Computed values

| Compound | Space group | Functional | Inverse screening length μ [Å⁻¹] |
|---|---|---|---|
| MgSc2O4 | Imma | a fit to the RPA's screening (on r2SCAN's bands) | 1.42 |
| HgCd3S4 | P-43m | a fit to the RPA's screening (on r2SCAN's bands) | 1.22 |
| Rb₂InTe₂ | P2₁/c | a fit to the RPA's screening (on r2SCAN's bands) | 1.07 |
| Cu2AlBSe4 | I-4 | a fit to the RPA's screening (on r2SCAN's bands) | 1.27 |
| Cu₂GeSeS₂ | Cc | a fit to the RPA's screening (on r2SCAN's bands) | 1.25 |
| ZrSnO₄ | Cmmm | a fit to the RPA's screening (on r2SCAN's bands) | 1.43 |
| PbAl₂S₄ | I422 | a fit to the RPA's screening (on r2SCAN's bands) | 1.20 |
| beryllium telluride | F4̄3m | a fit to the RPA's screening (on r2SCAN's bands) | 1.21 |